Computed values

r2SCAN+rVV10 predicts that ZrNi2P2 (space group P-3m1) has an enthalpy of formation of -1.01 eV per atom.
optB88-vdW predicts that ordered HgS0.75Te0.25 (space group Pmn2_1) has an enthalpy of formation of -0.40 eV per atom.
r2SCAN predicts that ordered In0.5Ga0.5BN2 (space group I-42m) has an enthalpy of formation of -0.31 eV per atom.
PBEsol predicts that AgNiTe2 (space group R-3m) has an enthalpy of formation of -0.09 eV per atom.
SevenNet-l3i5+D3(BJ) (machine-learned potential) gives ordered In0.8Ga0.2As0.6Sb0.4 (space group Cm) an enthalpy of formation of -0.13 eV per atom.
PET-OMat-S (machine-learned potential) gives NaKSe (space group P4/nmm) an enthalpy of formation of -0.91 eV per atom.
SG4 gives TiCu3 (space group P4/mmm) an enthalpy of formation of -0.02 eV per atom.
r2SCAN predicts that LaMg6Al2 (space group P4/mmm) has an enthalpy of formation of -0.16 eV per atom.
r2SCAN predicts that La2PtS (space group R-3m) has an enthalpy of formation of -1.79 eV per atom.
LDA gives rhombohedral perovskite LaGaO3 (remark: doubtful: it includes the strain energy of another functional's geometry) an enthalpy of formation of -3.06 eV per atom.
HSE06 predicts that YSn3As4 (space group Pm-3m) (remark: doubtful: it includes the strain energy of another functional's geometry) has an enthalpy of formation of -0.42 eV per atom.
r2SCAN gives NbGeP (space group P4/nmm) an enthalpy of formation of -0.57 eV per atom.
r2SCAN predicts that Ba3SrZn2As2Sb2 (space group Pm) has an enthalpy of formation of -1.08 eV per atom.
PBEsol predicts that SrMgAuAg (space group R3m) has an enthalpy of formation of -0.45 eV per atom.
SevenNet-0 (machine-learned potential) gives WPdNi2Ge2 (space group P4mm) an enthalpy of formation of -0.24 eV per atom.
r2SCAN+SOC predicts that PtAu2Al (space group I4/mcm) (remark: doubtful: it includes the strain energy of another functional's geometry) has an enthalpy of formation of -0.36 eV per atom.
PBEsol gives Rb2PtF4Cl2 (space group I4/mmm) an enthalpy of formation of -1.87 eV per atom.
PET-MAD-S 1.6 (machine-learned potential) gives La2GaTe (space group Cmcm) an enthalpy of formation of -1.26 eV per atom.
rMS-RPBEl predicts that Sc3Mo (space group Immm) has an enthalpy of formation of 0.22 eV per atom.
PBEsol gives CaNi2Ga (space group R-3m) an enthalpy of formation of -0.38 eV per atom.
SevenNet-0 (machine-learned potential) predicts that PbScO2F (space group P2_1/m) has an enthalpy of formation of -2.70 eV per atom.
HSE06 predicts that PdRhIn2 (space group Fm-3m) (remark: doubtful: it includes the strain energy of another functional's geometry) has an enthalpy of formation of -0.65 eV per atom.
r2SCAN gives Ra4As3PH4 (space group R3m) an enthalpy of formation of -0.82 eV per atom.
HSE06 gives BaSr2GaO (space group P4/mmm) an enthalpy of formation of -1.20 eV per atom.